Calculated properties

| Compound | Symmetry | Case | Method | Remark | Result |
|---|---|---|---|---|---|
| shorted metal-ferroelectric-metal structure of Pca2_1 Hf₀.₅Zr₀.₅O₂(001) with Ti-terminated TiN(111) as top and bottom electrodes | - | 8 cation planes thick, ordered alloy, rock-salt TiN strained to the film, abrupt single-domain model, polarization relative to cubic fluorite, Nb in place of the metal of the electrode's first plane at the top interface, polarized toward the top interface | RPBE on r2SCAN+rVV10 geometries | not checked against measurements; the reference film became distorted at an interface | shift of the top interface's electron barrier from the unmodified interface's 1.34 eV |
| Ir | Fm-3m, cubic | randomly distributed Hf_Ir substitutional defects, mean over directions with stationary atoms, 12.0 defects for every 100 sites of the host lattice | PBEsol + Kubo-Greenwood | spin-orbit coupling, which is left out, would probably raise it | residual resistivity 44.8 μΩ cm; residual resistivity per defect concentration 3.7 μΩ cm per % of sites |
| hydrogen-passivated Si(100)-2×1 surface with one hydrogen atom on each dimer atom | - | etch step (*Si)2(*SiH)SiH + H(g) → (*Si)2SiH2 + *SiH (H• breaking the Si-Si dimer bond; doped with P; P in place of a subsurface Si, two bonds from the site), supercell cross-section 1.18 nm² | r2SCAN+rVV10 | a state is metallic, and so sensitive to the k-mesh; the radical is already chemically bound | zero-point correction to the adsorption energy before reaction 0.06 eV |
| AlSb | F-43m | Mg on Al's site at the Al core of the 30° Shockley partial, Burgers vector 1/6⟨112⟩, line along ⟨110⟩, glide plane (111), core structure: glide set, with its core atoms paired along the line, one defect per 17.5 Å of line | DFT-r2SCAN | not checked against measurements; includes the potential of a charged line, which depends on the cell | transition level above the bulk valence band (+1/-1, at the core) 0.47 eV |
| wurtzite AlN | P6₃mc, hexagonal | Mn_Al center, charge +2, spin 1, about C3v symmetry, nucleus: Mn with 4 N at 1.80 to 1.81 Å, part of the defect and with the most spin | PBEsol on HSE06 geometries | transition-metal guests' couplings missed their lab check; the orbital term is left out, and may be large | isotropic ⁵⁵Mn hyperfine coupling a -87.2 MHz; axial ⁵⁵Mn hyperfine coupling b (A∥ = a + 2b) 9.41 MHz |
| monoclinic HfO2 | P21/c | Nb on Hf's site next to interstitial N, charge +1, spin 1/2, about C1 symmetry | PBEsol on HSE06 geometries | this charge is never the stable one | net spin on all the Hf atoms 0.03 electrons; net spin on all the N atoms 0.48 electrons; net spin on all the Nb atoms -0.01 electrons; net spin on all the O atoms 0.51 electrons |
| In-Zn-O in the amorphous phase (In:Zn at. ratio 1:2) | - | Zn atom (bonded to 4 O at 1.89 to 2.03 Å) (the lower in coupling of 2 such), pristine, quenched model 7 | HSE06 on r2SCAN geometries | such values missed their lab check; a learned potential made the glass | quadrupole coupling C_Q of ⁶⁷Zn -18.1 MHz |
| rutile TiO₂ | - | Tc_Ti center, charge -1, spin 1, about D2h symmetry, nucleus: Ti with 6 O at 1.93 to 1.99 Å, 3.58 Å from the atom with the most spin, mean of 4 alike | r2SCAN on HSE06 geometries | not checked against measurements | quadrupole coupling eQVzz/h of ⁴⁷Ti -19.7 MHz |
| amorphous InGaZnO_x (In/Ga/Zn molar ratio 2/1/3) | - | In atom (bonded to 5 O; 3.50 Å from the defect) at interstitial H (charge -1; as H on metal; nearest metals Zn at 1.7 Å, Zn at 1.8 Å, Zn at 1.9 Å, Ga at 3.5 Å and In at 3.5 Å) | HSE06 on r2SCAN geometries | such values missed their lab check, which had only other elements; a learned potential made the glass; usually not the lowest form at this charge; includes a lasting rearrangement of the glass | quadrupole coupling C_Q of ¹¹⁵In 144 MHz |
| amorphous InGaZnO₄ | - | H atom (of a hydroxyl; nearest O at 0.992 and 1.67 Å; its O has Ga at 1.88 Å (which has 4 O), In at 2.23 Å (6 O)) at interstitial H (charge +1; as a hydroxyl; nearest metals Ga at 2.5 Å, Ga at 2.5 Å, In at 2.8 Å, In at 2.8 Å and Ga at 3.2 Å) | DFT-r2SCAN | such values missed their lab check, which had only other elements; a learned potential made the glass; includes a lasting rearrangement of the glass | quadrupole coupling C_Q of ²H 0.208 MHz; field-gradient asymmetry η 0.09 |
| Mo3Si | Pm-3n | Os on Mo's site | DFT-r2SCAN | not checked against measurements | solution energy (against bulk Os and bulk Mo) 0.88 eV |
| the aqueous cleavage of the Ti-O bond of Ti(OH)3-OSi(OH)3 (a cluster model of a silicate of Ti) by HF | - | 3 further explicit waters, etchant at 1 mol/L, a path on which the metal first binds the new group | ωB97M-V/SMD//B3LYP-D4 | this method missed its lab check; includes the metal's uptake of water; the metal may hold too few waters; forms with a further bridge, which can be much lower, were left out | Gibbs energy of the reactant complex relative to the separated reactants (25 °C) -9.0 kJ/mol; Gibbs energy of the first transition state relative to the separated reactants (Ti-F forms, 25 °C) -6.7 kJ/mol; Gibbs energy of the first intermediate relative to the separated reactants (with the bond whole and a new group other than water on the metal, 25 °C) -42.2 kJ/mol; Gibbs energy of the second intermediate relative to the separated reactants (with the bond whole and a new group other than water on the metal, 25 °C) -11.3 kJ/mol; Gibbs energy of the third transition state relative to the separated reactants (Ti-O breaks, 25 °C) 0.4 kJ/mol |
| a free-standing (110) film of 8 cation layers cut from monoclinic (P21/c) Hf0.5Zr0.5O2 | - | Hf and Zr in alternate planes, with 3 × (O added as a peroxide) on each face per 38 Å² cell | PBEsol on r2SCAN+rVV10 geometries | not checked against measurements | surface energy (mean of both faces, relative to the crystal and free O2 at 0 K) 1.95 J/m²; energy relative to the bulk monoclinic (P21/c) phase and free O2 at 0 K 581.8 meV per cation; energy of the crystal that it was cut from relative to the bulk monoclinic (P21/c) phase 0.1 meV per cation; energy change from the bare film (per O added as a peroxide, taking up O2, negative if favorable) 0.398 eV; magnitude of the difference between its faces' vacuum levels 0.46 eV |
| the reaction Sc(N(CH3)2)2* + H* → Sc(N(CH3)2)* + HN(CH3)2* on Sc/Si-terminated ScSi(010) (axes c < a < b) | - | - | harmonic transition-state theory on RPBE//rev-vdW-DF2 | the saddle is only one stage's, and another may be higher; DFT didn't follow the whole path | log10 of the backward rate constant in s⁻¹ (300 °C, per site at unit coverages) 12.6 |
| reaction cyclo[C(CHCH)CHCHCHCH]* → CHCHCHCHCCHCH* on Ni/Si-terminated NiSi(010) (axes b < a < c) | - | - | optB88-vdW//rev-vdW-DF2 | the same calculation in rev-vdW-DF2 missed its lab check | activation barrier from the adsorbed reactant 1.10 eV |
| second TS of H₃PO₄-promoted hydrolytic Si–O bond scission in aqueous Si(OH)₃-OSi(OSiH₃)₃ (a molecular model of SiO₂) | - | 3 further explicit waters, etchant at 1 mol/L, associative path; at this point: Si-O breaks and 2 H transfers | B3LYP-D4/C-PCM | - | Si-O distance (bond to the leaving group) 1.906 Å; magnitude of the imaginary frequency 514 cm-1 |
| TiN/Al₀.₆₇Sc₀.₃₃N/TiN stack in short circuit ((0001)-oriented wurtzite film, Ti-terminated (111) electrodes) | - | 8 cation planes thick, ordered alloy with zigzag chains of the rarer cation, rock-salt TiN strained to fit the film, single domain, with Mg in place of all the outermost cations at its top interface | LDA on r2SCAN+rVV10 geometries | not checked against measurements; the electrode is strained by up to 5.6%; an interface reacted; such voltages were far off in lab checks, mostly with the wrong sign | built-in voltage (top electron barrier minus bottom, at zero displacement field) 0.22 V |
| GaN capped with Si₃N₄ on its polar surfaces | - | N atom (bonded to 4 Si at 1.75 to 1.93 Å; 2.1 Å from the defect's centre; 4.2 Å into the amorphous Si3N4 from the interface at the N face (000-1) of GaN) at an N vacancy (charge +1; 4.0 Å into the amorphous Si3N4 from the interface at the N face (000-1) of GaN) in a stack | r2SCAN ΔSCF on HSE06 geometries | atoms' shifts narrowly missed their lab check; one small model of the interface; includes this model's interface dipole | core-level N 1s binding-energy shift (relative to the mean line inside the GaN without the defect) 1.69 eV |
| Pb on N's site in free-standing monolayer h-BN | - | - | dielectric-dependent range-separated hybrid r2SCAN | the conduction band edge is a weakly bound state; such values missed their lab check | transition level below conduction band (+2/+1) 7.84 eV; transition level below conduction band (+1/0) 5.00 eV; transition level below conduction band (0/-1) 2.49 eV |
| V_O near the interfaces of a ZrO₂/SiO₂ bilayer on Si(001) | - | 0.1 Å deep in a-ZrO₂, measured from interface 3, the 2nd SiO₂/ZrO₂ interface, coordinated by 1 Si and 2 Zr | DFT-r2SCAN | one site in one model; a lower structure may be missing; the same calculation in HSE06 missed its lab check | effective correlation energy U (charge +1) -1.69 eV |
| surface reaction SiCl₄* → SiCl₃* + Cl* on CsCl-type RuSi (110), Ru/Si-terminated, carrying 14.4 Si per nm² beforehand | - | cell cross-section 0.97 nm^2 | RPBE//rev-vdW-DF2 | the surface itself rearranges; DFT didn't follow the whole path | reverse activation barrier from the separately adsorbed products 1.75 eV |
| SiC | P6₃mc, hexagonal | substitutional Sn on the Si site at the Si-core 90° Shockley partial in the basal plane, 4H polytype, Burgers vector 1/3⟨1-100⟩, line along ⟨11-20⟩, glide plane (0001), core structure: glide set, with the single-period reconstruction, one defect per 12.3 Å of line | HSE06 on r2SCAN geometries | the same calculation in r2SCAN missed its lab check in Si | binding energy to the dislocation (positive if they attract, charge 0) 0.79 eV |
| Si₂N₂O | - | Si PKA, sinoite-type, c < b < a setting, N_3O_1 site, 200-atom supercell, 0 K, PKA direction ~3° from [-100], 15° from a nearest-neighbour bond direction, impact parameter 0.2 Å to the Si atom 3.1 Å ahead | r2SCAN molecular dynamics | - | greatest kinetic energy of any other atom (after a recoil of 11.9 eV) 5.2 eV; greatest kinetic energy of any other atom (after a recoil of 17.2 eV) 8.0 eV; greatest kinetic energy of any other atom (after a recoil of 20.6 eV) 9.7 eV; greatest kinetic energy of any other atom (after a recoil of 24.8 eV) 12.1 eV; greatest kinetic energy of any other atom (after a recoil of 27.1 eV) 13.4 eV; greatest kinetic energy of any other atom (after a recoil of 29.7 eV) 14.7 eV |
| BP (F-43m) with Ge replacing 1.56% of the P atoms (6.7×10²⁰ cm⁻³) | - | periodic dopants in the neutral charge state, lattice vectors of the r2SCAN-relaxed undoped host, spin-orbit effects omitted | DFT-r2SCAN | not checked against measurements | shift on doping of the lowest level into which the valence band edge splits -0.668 eV; spectral weight of the lowest level into which the valence band edge splits 9 %; shift on doping of the second-lowest level into which the valence band edge splits 0.132 eV; spectral weight of the second-lowest level into which the valence band edge splits 90 % |